Computed values

Compound	Symmetry	Method	Volume per atom [Å3/atom]
Sc4S2TeSeH4	C2/m	r²SCAN	14.0